crystal	system	method	min. Ga-N bond distance [Å]	distance from Ga to its farthest bonded N neighbor [Å]	Ga–N bond length to the adsorbate [Å]
bare GaN(10-10)	surface Ga atom (bonded to 3 N, and to N of the adsorbate; level with the adsorbate-free surface's top heavy atom) beside intact adsorbed NH3, coverage 1.01 per nm²	r2SCAN+rVV10	1.84	1.95	2.05